DFT results

We ran LAK ΔSCF on r2SCAN geometries on an O atom (neighbours Ga at 1.79 Å (which has 4 O), Ga at 1.91 Å (5 O), Ga at 2.19 Å (4 O); 2.47 Å from the defect) at an O vacancy holding one H (charge -1; as H on metal; the missing O was bonded to 3 Ga; nearest metals Ga at 1.7 Å, Ga at 1.9 Å, Ga at 2.2 Å, Ga at 2.7 Å and Ga at 3.2 Å) in amorphous-phase Ga2O3 (remark: not checked against measurements; a learned potential made the glass; metals trap two of the electrons, and in HSE06 such forms are almost never as stable as charge +1; without the cell's charged background, about 0.2 eV higher per unit of positive charge) and found that its core-level O 1s binding-energy shift (relative to its element's mean in the defect-free film) is -0.94 eV.

When the etch step (*Ge)2(*GeF)SiF + HF(g) → (*Ge)2SiF2 + *GeHF (HF breaking the Si-Ge dimer bond; Ge in place of three of the site's Si neighbours) on Si(100)-(2×1):F with one F on each dimer atom (periodic surface cell, 1.18 nm² in area) is calculated with HSE06-D3(BJ)//r2SCAN+rVV10 (remark: r2SCAN+rVV10 missed its lab check on barriers), the activation barrier (from the adsorbed state) is 1.42 eV, the transition-state energy (relative to the separated reactants) is 1.07 eV and the reverse barrier is 2.47 eV.

We ran rev-vdW-DF2//r2SCAN+rVV10 on the etch step *MoOF3 + *F → MoOF4(g) (the Mo is an adatom, and takes F from the terrace) on Mo(110) with its terrace covered by 0.9 F per nm² (periodic surface cell, 1.12 nm² in area) (remark: not checked against measurements) and found that its reaction energy (to the adsorbed product in its lowest form found) is 0.49 eV.

When the product complex (PC) for the ligand exchange MoOCl3(g) + AlH3(g) → MoH(O)Cl2(g) + AlH2Cl(g) (doublet state) is calculated with ωB97M-V//ωB97X-D3(BJ) (remark: not checked against measurements), the enthalpy at 298 K relative to the separated reactants is -211.4 kJ/mol.

We ran HSE06 on r2SCAN geometries on an In atom (bonded to 5 O; 3.67 Å from the defect) at an O vacancy holding two H (charge +2; as one H on metal and a hydroxyl; the missing O was bonded to 2 In, 1 Ga and 1 Zn; nearest metals In at 2.1 Å, Zn at 2.2 Å, In at 2.2 Å, Ga at 2.4 Å and Ga at 3.7 Å) in a-In–Ga–Zn–O with cation ratio In:Ga:Zn = 10:1:1 (remark: such values missed their lab check, which had only other elements; a learned potential made the glass; the sign means little, as η is near 1) and found that its quadrupole coupling C_Q of ¹¹⁵In is 177 MHz.

When As_{Si} in beta-Si3N4 [P63/m] (overall spin moment 1 μB when the defect charge is -2, 0 μB when it is -3) is calculated with DD-r2SCAN (remark: it has rearranged away from the named sites; one charge is never the lowest (negative U); such values missed their lab check), the vertical emission energy if radiative (electron capture at charge -2) is 0.36 eV, the vertical photoionization energy (electron release from charge -3) is 2.76 eV, the vertical emission energy if radiative (hole capture at charge -3) is 4.19 eV and the vertical photoionization energy (hole release from charge -2) is 6.59 eV.

We ran RPA+rSE@PBEsol//r2SCAN+rVV10 on AlMe2Cl adsorbed on hydroxylated wurtzite ZnO(0001), with 5.6 bridging OH per nm² (coverage 0.92 per nm², intact) (remark: not checked against measurements; the slab has an unscreened polarization field; counts from the monomer, though the vapour can be largely dimers; at best metastable, as a reacted form is lower in r2SCAN+rVV10; a bond of the surface opens) and found that its adsorption energy (negative if bound) is -2.92 eV.

When the Ag + O2CH dissociation channel of the isolated Ag(O2CH) molecule is calculated with ωB97M-V//ωB97X-D3(BJ) (remark: not checked against measurements), the bond dissociation energy at 0 K is 3.29 eV.